At the hybrid DFT (HSE06) level, interstitial Co in amorphous ZnSnO3 (remark: this method missed its lab check; a learned potential made the glass; only 3 of 6 sites gave a value) shows a 1σ site-to-site variation in the vertical trap level above EV, charge state change +1 to +2 of 0.19 eV.